First-principles data

formula; space group; case; functional; remark; result
Mg2CdZn2Te5; R3m; -; DFT-r2SCAN; -; ΔH_f -0.74 eV atom⁻¹
BiAg2AsO6; C2, No. 5; +2.4% strain applied along the [100] axis; optPBE-vdW; -; min. optical phonon freq. at Γ (imag. as negative) 61.68 cm-1
ZrMoSe3Te; P3m1; -; rVV10; -; min. optical phonon freq. at Γ (imag. as negative) 17.95 cm-1
VW3; P4/mmm; -; WC; -; "density of electronic states g(E) within roughly 0.2 eV on either side of the Fermi level 0.396 states/eV per atom; mean carrier speed at the Fermi energy 7.146 10⁵ m/s"
FeF4; Cmmm; +1.5% uniaxial strain along [100], other dimensions held; DFT-HSE06; not the ground state; theoretical band gap E_g 2.71 eV
B2NP; P-4m2; at 4 GPa; DFT-PBEsol; -; volume per atom 8.5 A^3/atom
TiGe; P-6m2, No. 187; -; HISS; -; magnetization M 0.61 μB per atom
AlZnFe; Fmm2, No. 42; -; EV93; -; magnetization M 0.45 μB per atom
NbK2F4; I4/mmm, No. 139; -; WC; -; density of electronic states g(E) within roughly 0.2 eV on either side of the Fermi level 0.740 states/eV per atom
CdCs3H5; I4/mcm, No. 140; -; DFT-PBEsol; -; "min. optical phonon freq. at Γ (imag. as negative) 27.93 cm-1; ⟨ε_∞⟩ 3.506; n_∞ (orientational average) 1.873; optical birefringence (extraordinary minus ordinary) 0.034"
In2Pt2AgCd; P-4m2, No. 115; -; DFT-r2SCAN; -; ΔH_f -0.35 eV atom⁻¹
GaHg2CuTe2S2; C2, No. 5; -; HSEsol; -; "orientationally averaged effective hole mass (harmonic average) 0.219 m_0; enthalpy of mixing ΔH_mix from the I-42m end members CuHg2GaTe4 and CuHg2GaS4 23.54 meV per atom"